## Nb<sub>5</sub>WC<sub>2</sub>N<sub>4</sub> in P3m1, #156, P at the N position (P<sub>N</sub>) (site 4 of 4), sublattice concentration 1/16
DFT (r2SCAN) results
lattice constant a: 2.980 Å
lattice constant c: 17.35 Å
mean distance from the doped site to its 6 nearest neighbours: 2.353 Å
change in volume per atom: 2.039 %

## CrRh<sub>2</sub> in P6<sub>3</sub>/mmc, #194
DFT (r2SCAN) results
lattice constant a: 2.655 Å
lattice constant c: 12.79 Å
density: 10.96 g/cm³
mean distance to the nearest neighbour: 2.518 Å
shortest distance between two atoms: 2.518 Å

## PtNi<sub>8</sub> in I4/mmm, #139
DFT (r2SCAN) results
lattice constant a: 7.522 Å
lattice constant c: 3.546 Å
density: 11.00 g/cm³
mean distance to the nearest neighbour: 2.447 Å
shortest distance between two atoms: 2.435 Å

## TiAl2Br8 in C2/c, Hg substituting for Al, 1 in 8
r²SCAN+D3(BJ) results
lattice constant a: 18.24 Å
lattice constant b: 7.957 Å
lattice constant c: 12.53 Å
mean distance from the doped site to its 4 nearest neighbours: 2.680 Å
change in volume per atom: 0.573 %

## B2 TiRu in Pm-3m, Mg substituting for Ru, 1 in 16
DFT (r2SCAN) results
lattice constant a: 3.077 Å
mean distance from the doped site to its 8 nearest neighbours: 2.716 Å
change in volume per atom: 1.019 %

## Sc<sub>8</sub>CS<sub>4</sub> in R-3m, #166, Zr at the Sc position (Zr<sub>Sc</sub>) (4-fold site), doped with 3.12% zirconium
DFT (r2SCAN) results
lattice constant a: 7.053 Å
lattice constant c: 17.22 Å
mean distance from the doped site to its 4 nearest neighbours: 2.539 Å
change in volume per atom: -0.084 %

## Pb<sub>7</sub>Se<sub>4</sub>Te<sub>3</sub> in Cm, #8, P at the Se position (P<sub>Se</sub>) (site 2 of 4), sublattice concentration 1/12
DFT-PBEsol results
lattice constant a: 7.573 Å
lattice constant b: 4.397 Å
lattice constant c: 25.48 Å
mean distance from the doped site to its 6 nearest neighbours: 2.906 Å
change in volume per atom: -0.979 %

## In2Al3P5 in C2, Sn substituting for In, 1 in 6
DFT (r2SCAN) results
lattice constant a: 12.55 Å
lattice constant b: 5.644 Å
lattice constant c: 8.933 Å
mean distance from the doped site to its 4 nearest neighbours: 2.608 Å
change in volume per atom: 0.485 %

## Cs<sub>3</sub>PS<sub>3</sub> in R3m, #160
hybrid DFT (HSE06) results
lattice constant a: 11.15 Å
lattice constant c: 6.927 Å

## RuI<sub>3</sub> in P6<sub>3</sub>/mcm, #193, Mn at the Ru position (Mn<sub>Ru</sub>), sublattice concentration 1/6
r²SCAN+rVV10 results
lattice constant a: 6.935 Å
lattice constant c: 6.384 Å
mean distance from the doped site to its 6 nearest neighbours: 2.784 Å
change in volume per atom: 2.783 %

## Ba2UCoO6 in Fm-3m, Ag substituting for Co, 1 in 4
DFT-PBEsol results
lattice constant a: 8.360 Å
mean distance from the doped site to its 6 nearest neighbours: 2.219 Å
change in volume per atom: 3.335 %

## MgHg<sub>3</sub>Se<sub>2</sub>Te<sub>2</sub> in Cmm2, #35
DFT (r2SCAN) results
lattice constant a: 8.963 Å
lattice constant b: 8.982 Å
lattice constant c: 6.304 Å

## Ba<sub>2</sub>FeNbO<sub>6</sub> in P4/mmm, #123
DFT-PBEsol results
remark: not the ground state
lattice constant a: 3.984 Å
lattice constant c: 8.203 Å

## PbSnSeTe in R-3m, S substituting for Te (next to 6 Sn), 1 in 8
DFT (r2SCAN) results
remark: doubtful: the cells may differ in a second way, such as a distortion that only some of them made, so their differences needn't come from the stated change
lattice constant a: 4.451 Å
lattice constant c: 43.19 Å
mean distance from the doped site to its 6 nearest neighbours: 3.097 Å
change in volume per atom: 0.511 %

## TiSi2 in P3212, Sn substituting for Ti, 1 in 9
DFT (r2SCAN) results
lattice constant a: 4.756 Å
lattice constant c: 6.614 Å
mean distance from the doped site to its 10 nearest neighbours: 2.861 Å
change in volume per atom: 2.962 %

## MgZn2O3 in P21/m
DFT (r2SCAN) results
lattice constant a: 5.202 Å
lattice constant b: 3.009 Å
lattice constant c: 7.361 Å

## Hf3Ir5B2 in P4/mbm, Pd substituting for Ir (12-fold site), 5% Pd
DFT (r2SCAN) results
lattice constant a: 9.222 Å
lattice constant c: 3.390 Å
mean distance from the doped site to its 2 nearest neighbours: 2.404 Å
change in volume per atom: 0.134 %

## Ti<sub>3</sub>NbMoAl<sub>3</sub> in P4mm, #99
DFT (r2SCAN) results
lattice constant a: 3.858 Å
lattice constant c: 8.720 Å

## In<sub>3</sub>GaAsSb<sub>3</sub> in R3m, #160
DFT (r2SCAN) results
lattice constant a: 4.486 Å
lattice constant c: 44.00 Å

## MgCd<sub>5</sub>S<sub>6</sub> in R3, #146
hybrid DFT (HSE06) results
lattice constant a: 7.177 Å
lattice constant c: 20.18 Å

## Pb<sub>2</sub>CdSn<sub>3</sub>S<sub>6</sub> in P-1, #2, In at the Cd position (In<sub>Cd</sub>), sublattice concentration 1/4
DFT-PBEsol results
lattice constant a: 4.092 Å
lattice constant b: 8.184 Å
lattice constant c: 9.096 Å
mean distance from the doped site to its 6 nearest neighbours: 2.771 Å
change in volume per atom: -0.190 %

## SnGe2Si5 in I-42m, Sb substituting for Si (next to 4 Si), 1 in 25
DFT (r2SCAN) results
lattice constant a: 5.663 Å
lattice constant c: 11.30 Å
mean distance from the doped site to its 4 nearest neighbours: 2.574 Å
change in volume per atom: 1.396 %

## stannite Cu2ZnGeS4 in I-42m, Sn substituting for S, 25% Sn
DFT (r2SCAN) results
lattice constant a: 5.357 Å
lattice constant c: 11.36 Å
mean distance from the doped site to its 4 nearest neighbours: 2.598 Å
change in volume per atom: 9.257 %

## ordered BaGa<sub>0.5</sub>Al<sub>0.5</sub> in R3m, #160
DFT (r2SCAN) results
lattice constant a: 4.499 Å
lattice constant c: 27.83 Å

## chalcopyrite AgAlS<sub>2</sub> in I-42d, #122, Fe at the Al position (Fe<sub>Al</sub>), doped with 10% iron
hybrid DFT (HSE06) results
lattice constant a: 5.737 Å
lattice constant c: 10.42 Å
mean distance from the doped site to its 4 nearest neighbours: 2.286 Å
change in volume per atom: 0.144 %

## Ti<sub>2</sub>Ni in Fd-3m, #227, Ga at the Ni position (Ga<sub>Ni</sub>), sublattice concentration 1/8
DFT (r2SCAN) results
lattice constant a: 11.30 Å
mean distance from the doped site to its 12 nearest neighbours: 2.737 Å
change in volume per atom: 1.417 %

## cubic antiperovskite Ba<sub>3</sub>SnO, Si at the Sn position (Si<sub>Sn</sub>), sublattice concentration 1/7
DFT (r2SCAN) results
lattice constant a: 5.455 Å
mean distance from the doped site to its 12 nearest neighbours: 3.821 Å
change in volume per atom: -0.763 %

## Ba2IrPt3Ge4 in P-4m2, Cs substituting for Ba, 1 in 8
DFT (r2SCAN) results
remark: doubtful: the cells may differ in a second way, such as a distortion that only some of them made, so their differences needn't come from the stated change
lattice constant a: 4.403 Å
lattice constant c: 11.01 Å
mean distance from the doped site to its 16 nearest neighbours: 3.560 Å
change in volume per atom: 3.335 %

## NaPbIrH<sub>6</sub> in F-43m, #216
hybrid DFT (HSE06) results
lattice constant a: 7.437 Å
density: 6.919 g/cm³
mean distance to the nearest neighbour: 1.886 Å
shortest distance between two atoms: 1.672 Å

## Mg<sub>2</sub>Ni<sub>3</sub>B in R-3m, #166
DFT (r2SCAN) results
lattice constant a: 4.834 Å
lattice constant c: 10.23 Å

## Ba<sub>3</sub>Nb<sub>2</sub>TiO<sub>9</sub> in P-3m1, #164
DFT (r2SCAN) results
lattice constant a: 5.750 Å
lattice constant c: 7.047 Å

## HgZn<sub>2</sub>S<sub>3</sub> in P2<sub>1</sub>, #4
hybrid DFT (HSE06) results
lattice constant a: 3.929 Å
lattice constant b: 6.433 Å
lattice constant c: 10.53 Å
density: 5.429 g/cm³
mean distance to the nearest neighbour: 2.381 Å
β of the conventional cell: 100.7 °